## zinc-blende SiGe [F-43m], Mn_{Si}, quasi-T_d defect in the ordered alloy, charge q = -2, spin state S = 5/2
DD-PBE0 on HSE06 geometries results
spin population summed over all Ge atoms: 0.30 electrons
spin population summed over all Mn atoms: 4.40 electrons
spin population summed over all Si atoms: 0.29 electrons

## diamond-cubic Ge [Fd-3m], interstitial H, at the measured lattice, charge 0, spin 1/2, about D3d symmetry
HSE results
remark: this charge is never the stable one; probably depends on the cell's size
spin population summed over all Ge atoms: 0.92 electrons
spin population summed over all H atoms: 0.08 electrons

## hexagonal GeO2, H_{i}-Hf_{Ge} complex, q = 0, S = 1/2, approximately C1 symmetry
r2SCAN on HSE06 geometries results
remark: this charge is never the stable one
spin population summed over all Ge atoms: 0.44 electrons
spin population summed over all H atoms: 0.02 electrons
spin population summed over all Hf atoms: 0.05 electrons
spin population summed over all O atoms: 0.49 electrons